1. Sc(cyclo[CCHCHCHCH])(Me-amd)Cp adsorbed on Al/Sc-terminated Al3Sc(111), Me-amd: N,N'-dimethylacetamidinate: rev-vdW-DF2 longest C-N bond length within the adsorbate 1.47 Å, longest Sc-C bond length within the adsorbate 2.61 Å, longest C-C bond length within the adsorbate 1.50 Å
2. CH3NCCH2 on the Ru/Si-terminated CsCl-type RuSi(110) surface: rev-vdW-DF2 longest C-N bond length within the adsorbate 1.47 Å
3. Mo(CH3NCH2)(N(CH3)2)3 adsorbed on Mo(110): rev-vdW-DF2 longest C-N bond length within the adsorbate 1.48 Å
4. SiH3N(C(CH3)(NCH(CH3)2))(CH(CH3)2)* on Co/Si-terminated CoSi(100): rev-vdW-DF2 (remark: some starts fell apart, so it may be short-lived) longest C-N bond length within the adsorbate 1.54 Å, N-Si bond length within the adsorbate 1.93 Å, longest Si-H bond length within the adsorbate 1.82 Å